We ran r²SCAN on orthorhombic CuLaBaTe$_3$ (Pnma) and found that its density ρ is 6.20 g cm⁻³, its signed distance to the hull of all other phases (positive above) is 9 meV atom⁻¹ and its energy of cohesion is 4.31 eV atom⁻¹.

We ran r²SCAN on cubic NiTaSi (F-43m) and found that its density ρ is 9.97 g cm⁻³, its signed distance to the hull of all other phases (positive above) is 351 meV atom⁻¹, its energy of cohesion is 6.12 eV atom⁻¹ and its D(E$_F$) is 0.73 per eV per atom.

When trigonal Sn$_2$Ir$_2$Mg (P-3m1) is calculated with r²SCAN, the density ρ is 11.42 g cm⁻³, the signed distance to the hull of all other phases (positive above) is 24 meV atom⁻¹, the energy of cohesion is 4.84 eV atom⁻¹ and the D(E$_F$) is 0.37 per eV per atom.

When monoclinic Ir$_4$Si$_3$Sb (P2$_1$/c) is calculated with r²SCAN, the density ρ is 13.15 g cm⁻³, the energy of cohesion is 6.23 eV atom⁻¹ and the D(E$_F$) is 0.23 per eV per atom.

When tetragonal AgLiO (I4/mmm) is calculated with r²SCAN, the density ρ is 5.49 g cm⁻³, the signed distance to the hull of all other phases (positive above) is -6 meV atom⁻¹ and the energy of cohesion is 3.55 eV atom⁻¹.

When tetragonal ordered Mg$_{0.75}$Zn$_{0.25}$O (I4/mmm) is calculated with r²SCAN, the density ρ is 4.46 g cm⁻³ and the energy of cohesion is 4.86 eV atom⁻¹.

When rhombohedral In$_3$ScS$_6$ (R3) is calculated with GGA-PBEsol, the density ρ is 4.46 g cm⁻³.

We ran r²SCAN on tetragonal Ga$_2$ZnNi$_9$ (P4/mmm) and found that its density ρ is 9.17 g cm⁻³, its signed distance to the hull of all other phases (positive above) is 9 meV atom⁻¹, its energy of cohesion is 4.30 eV atom⁻¹ and its D(E$_F$) is 0.55 per eV per atom.

We ran r²SCAN on monoclinic Ta$_2$Ti$_2$NaN$_5$ (C2/m) and found that its density ρ is 9.04 g cm⁻³, its signed distance to the hull of all other phases (positive above) is 98 meV atom⁻¹, its energy of cohesion is 6.41 eV atom⁻¹ and its D(E$_F$) is 0.28 per eV per atom.

When cubic Al$_4$Co$_{25}$ (I-43m) is calculated with r²SCAN, the density ρ is 8.10 g cm⁻³, the signed distance to the hull of all other phases (positive above) is 79 meV atom⁻¹, the energy of cohesion is 4.64 eV atom⁻¹ and the D(E$_F$) is 0.94 per eV per atom.

When rhombohedral TiCuS$_2$ (R3m) (no spin) is calculated with r²SCAN, the density ρ is 4.45 g cm⁻³, the energy of cohesion is 4.73 eV atom⁻¹ and the D(E$_F$) is 0.525 per eV per atom.

We ran r²SCAN on the cerium bismuth thorium oxide Ce8BiTh3O24 (P-3m1) and found that its density ρ is 8.08 g cm⁻³, its signed distance to the hull of all other phases (positive above) is 35 meV atom⁻¹ and its energy of cohesion is 6.92 eV atom⁻¹.

When orthorhombic Be$_3$PbO$_4$ (Ama2) is calculated with r²SCAN, the density ρ is 5.97 g cm⁻³, the signed distance to the hull of all other phases (positive above) is 114 meV atom⁻¹ and the energy of cohesion is 5.61 eV atom⁻¹.

When rhombohedral GaLi$_3$O$_3$ (R-3) is calculated with r2SCAN+rVV10, the density ρ is 3.83 g cm⁻³, the signed distance to the hull of all other phases (positive above) is 95 meV atom⁻¹ and the energy of cohesion is 4.41 eV atom⁻¹.

When PrPdSb (P63/mmc) is calculated with r²SCAN, the density ρ is 8.22 g cm⁻³, the signed distance to the hull of all other phases (positive above) is 16 meV atom⁻¹ and the D(E$_F$) is 0.33 per eV per atom.

When MoSe2 (P31m) is calculated with r2SCAN+rVV10, the density ρ is 6.66 g cm⁻³, the signed distance to the hull of all other phases (positive above) is 151 meV atom⁻¹ and the energy of cohesion is 4.39 eV atom⁻¹. Measurements on MoSe2 (P63/mmc) find a cohesive energy of 4.55 eV per atom (heats of formation). Measurements on MoSe2 (hexagonal, P63/mmc) find a density of 6.9806 g/cm³ (single crystal).

We ran r²SCAN on Zr12Au4C9Bi6 (P-31m) and found that its density ρ is 9.36 g cm⁻³, its signed distance to the hull of all other phases (positive above) is 73 meV atom⁻¹, its energy of cohesion is 5.98 eV atom⁻¹ and its D(E$_F$) is 0.15 per eV per atom.

We ran r2SCAN+rVV10 on rhombohedral Mg$_3$GeTe (R-3m) and found that its density ρ is 3.50 g cm⁻³, its signed distance to the hull of all other phases (positive above) is 35 meV atom⁻¹ and its energy of cohesion is 2.99 eV atom⁻¹.

When tetragonal La$_3$Li$_2$C (I4/mmm) is calculated with r²SCAN, the density ρ is 4.34 g cm⁻³, the signed distance to the hull of all other phases (positive above) is 168 meV atom⁻¹, the energy of cohesion is 3.71 eV atom⁻¹ and the D(E$_F$) is 0.73 per eV per atom.

When Sr3Y8GeF32 (Pm) is calculated with r2SCAN0, the density ρ is 4.73 g cm⁻³ and the signed distance to the hull of all other phases (positive above) is 50 meV atom⁻¹.

We ran r²SCAN on trigonal In$_3$Pt$_2$ (P-3m1) and found that its density ρ is 12.08 g cm⁻³, its energy of cohesion is 4.28 eV atom⁻¹ and its D(E$_F$) is 0.34 per eV per atom.

When LiPd2Al (I4/mmm) is calculated with r²SCAN, the density ρ is 7.65 g cm⁻³, the energy of cohesion is 4.15 eV atom⁻¹ and the D(E$_F$) is 0.265 per eV per atom.

When rhombohedral InLaN$_2$ (R-3m) is calculated with r²SCAN, the density ρ is 7.60 g cm⁻³, the signed distance to the hull of all other phases (positive above) is 103 meV atom⁻¹ and the energy of cohesion is 4.69 eV atom⁻¹.

When monoclinic AgCd$_{30}$CmTe$_{24}$S$_8$ (Cm) is calculated with r2SCAN+rVV10, the density ρ is 5.74 g cm⁻³, the signed distance to the hull of all other phases (positive above) is 48 meV atom⁻¹ and the energy of cohesion is 2.64 eV atom⁻¹.

When tetragonal PdMgLaGe$_2$ (I-4m2) is calculated with r²SCAN, the density ρ is 6.79 g cm⁻³, the signed distance to the hull of all other phases (positive above) is -32 meV atom⁻¹, the energy of cohesion is 4.33 eV atom⁻¹ and the D(E$_F$) is 0.27 per eV per atom.

We ran r2SCAN+rVV10 on trigonal KBa$_4$C$_{12}$H$_8$ (P-3m1) and found that its density ρ is 3.30 g cm⁻³, its signed distance to the hull of all other phases (positive above) is 58 meV atom⁻¹, its energy of cohesion is 5.12 eV atom⁻¹ and its D(E$_F$) is 0.12 per eV per atom.

When monoclinic SiPN$_3$ (Cc) is calculated with r²SCAN, the density ρ is 2.99 g cm⁻³, the signed distance to the hull of all other phases (positive above) is 8 meV atom⁻¹ and the energy of cohesion is 5.30 eV atom⁻¹.

When cubic Tc$_2$Sc (Fd-3m) is calculated with r²SCAN, the density ρ is 7.92 g cm⁻³, the energy of cohesion is 5.80 eV atom⁻¹ and the D(E$_F$) is 0.91 per eV per atom.

When monoclinic MoCrO$_4$ (P2$_1$/c) is calculated with r2SCAN+U, the density ρ is 5.53 g cm⁻³, the signed distance to the hull of all other phases (positive above) is 25 meV atom⁻¹ and the D(E$_F$) is 0.10 per eV per atom.

When Ti4CuAu3 (P4mm) is calculated with r²SCAN, the density ρ is 10.84 g cm⁻³, the signed distance to the hull of all other phases (positive above) is 18 meV atom⁻¹, the energy of cohesion is 4.50 eV atom⁻¹ and the D(E$_F$) is 0.51 per eV per atom.

When cubic CuLaO$_3$ (Pm-3m) is calculated with r2SCAN+U, the density ρ is 7.32 g cm⁻³ and the signed distance to the hull of all other phases (positive above) is 37 meV atom⁻¹.

We ran r²SCAN on hexagonal Os$_3$NiCa$_2$ (P6$_3$/mmc) and found that its density ρ is 11.42 g cm⁻³, its energy of cohesion is 5.48 eV atom⁻¹ and its D(E$_F$) is 0.772 per eV per atom.